Simulation summary

DFT (LDA) predicts that a (110) film of titanium dioxide (TiO2) (thickness ~10 Å, Se replacing the outermost O atoms) has a workfunction of 5.63 eV.